First-principles data

1. intermetallic LaHfTa5Mo3(010) (space group Cmcm): r²SCAN surface energy per unit area 0.59 J/m^2
2. barium gold silicide (BaAuSi) (space group P63/mmc), (10-11) surface: GGA-PBE surface energy per unit area 0.67 J/m^2
3. ThCu2Si2 (space group I4/mmm), (112) surface: r²SCAN+rVV10 surface energy per unit area 1.74 J/m^2
4. magnesium nickel gallium germanide (MgNi2GaGe) (space group P3m1), (11-20) surface, NM calculation: r²SCAN surface energy per unit area 1.18 J/m^2
5. La2Si (space group I4/mcm), (101) surface: GGA-PBE surface energy per unit area 0.69 J/m^2
6. RuAsTe (space group P21/c), (001) surface: r²SCAN+rVV10 surface energy per unit area 1.36 J/m^2
7. intermetallic HfZr2(11-2) (space group Cm): r²SCAN surface energy per unit area 1.95 J/m^2
8. intermetallic Ba3Al5(0001) (space group P63/mmc): GGA-PBE surface energy per unit area 0.41 J/m^2
9. zinc aluminum arsenide (ZnAl8As9) (space group I-4m2), (100) surface: r²SCAN surface energy per unit area 0.82 J/m^2
10. Pb2TeO5(310) (space group C2/c): r²SCAN+rVV10 (remark: perhaps lowered by a distortion) surface energy per unit area 0.68 J/m^2
11. BaPdSn3 (space group I4mm), (103) surface: r²SCAN+rVV10 surface energy per unit area 0.86 J/m^2
12. yttrium niobium nitride (YNbN2) (space group Cm), (021) surface: GGA-PBE surface energy per unit area 1.81 J/m^2
13. potassium actinium telluride (KAc2Te3) (space group P-3m1), (0001) surface, terminated at a different atomic plane: r²SCAN surface energy per unit area 0.49 J/m^2
14. HfP2 (hafnium diphosphide) (space group Pnma), (001) surface: r²SCAN surface energy per unit area 1.39 J/m^2
15. intermetallic HfOsPt2(0001) (space group P-3m1): r²SCAN surface energy per unit area 2.02 J/m^2
16. niobium osmium boride (Nb2OsB2) (space group P4/mnc), (212) surface: r²SCAN surface energy per unit area 2.89 J/m^2
17. lithium barium iodide (Li2BaI4) (space group Cccm), (110) surface: r²SCAN+rVV10 surface energy per unit area 0.24 J/m^2
18. cubic antiperovskite Ca3SiO(100): GGA-PBE surface energy per unit area 0.89 J/m^2
19. CsCl-type LuRh(211): r²SCAN+rVV10 surface energy per unit area 2.02 J/m^2
20. c-zirconium(IV) nitride(100) (space group I-43d), terminated at a different atomic plane: r²SCAN+rVV10 (remark: may be polar) surface energy per unit area 2.33 J/m^2
21. Cr2N (dichromium nitride) (space group P-31m), (10-11) surface: r²SCAN surface energy per unit area 1.96 J/m^2
22. Ba3MgS3Cl2 (space group Pnma), (100) surface: r²SCAN+rVV10 surface energy per unit area 0.52 J/m^2
23. ThIr (space group Pm-3m), (110) surface: GGA-PBE surface energy per unit area 0.82 J/m^2
24. rubidium tin oxide (Rb2SnO2) (space group P21/c), (11-1) surface: r²SCAN+rVV10 surface energy per unit area 0.34 J/m^2
25. CaCdSi (space group P63/mmc), (10-12) surface: r²SCAN (remark: perhaps lowered by a distortion) surface energy per unit area 0.81 J/m^2
26. intermetallic PtPbBi(110) (space group F-43m): r²SCAN+rVV10 surface energy per unit area 0.64 J/m^2
27. face-centered cubic uranium metal(111): GGA-PBE surface energy per unit area 1.58 J/m^2
28. rubidium barium nickel arsenide (RbBaNi4As4) (space group P4/mmm), (001) surface, different cut, spin-unpolarized: GGA-PBE surface energy per unit area 0.46 J/m^2
29. intermetallic Mg3Pd2Au2(110) (space group I4/mmm): r²SCAN surface energy per unit area 1.02 J/m^2
30. RbTa2PS2(0001) (space group P63/mmc), terminated at a different atomic plane: r²SCAN+rVV10 surface energy per unit area 1.36 J/m^2
31. beryllium indium fluoride (BeInF3) (space group Pbcm), (120) surface: r²SCAN+rVV10 (remark: perhaps lowered by a distortion) surface energy per unit area 0.25 J/m^2
32. ThIr3 (space group R-3m), (0001) surface: GGA-PBE surface energy per unit area 1.88 J/m^2